When a (010) slab of Pt3Cu2In (Cmmm) (thickness t = 18.1 Å) is calculated with r2SCAN+SOC (remark: doubtful: it includes the strain energy of another functional's geometry), the surface energy is 1.50 J/m2.
We ran PET-OMAD-S (machine-learned potential) on a (11-20) slab of InSbSe2 (R-3m) (thickness t = 10.4 Å) and found that its surface energy is 0.41 J/m2.